Within r2SCAN+rVV10, CsZr3F13 in P63mc is found to have a bulk modulus of 45 GPa.

Within r2SCAN+rVV10, Te2S4 in C2/m is found to have a bulk modulus of 15 GPa.

Within r2SCAN, AgSbO3 in C2/m is found to have a bulk modulus of 99 GPa.

Within r2SCAN, Y2Mg2RuIr4Zn3 in Pm is found to have a bulk modulus of 151 GPa.